Simulation summary

reaction Al(CH3CH(CH2)CH3)3Cl* → Al(CH3CH(CH2)CH3)3* + Cl* on Al-terminated D023-ZrAl3(110) by harmonic transition-state theory on r2SCAN+rVV10//rev-vdW-DF2 (remark: the same calculation in rev-vdW-DF2 missed its lab check on barriers; a reactant or product has no intact minimum) -> log10 of the forward rate constant in s⁻¹ at 200 °C 7.7, log10 of the forward rate constant in s⁻¹ at 300 °C 8.7, log10 of the forward rate constant in s⁻¹ at 400 °C 9.4